Task: estimate the RPBE result for orthorhombic Ru4ZnP2 (301) (Pnma, orthorhombic).
Answer: work function 4.4 eV

Task: estimate the DFT-r2SCAN result for tetragonal Pt5AgSi (112) (P4/mmm, tetragonal).
Answer: work function 5.3 eV

Q: What does r2SCAN+rVV10 give for cubic PdSnSe (110) (P2_13, cubic)?
A: The work function is 5.1 eV.

Task: estimate the DFT-r2SCAN result for tetragonal TiGa2 (114) (I4_1/amd, tetragonal).
Answer: work function 4.4 eV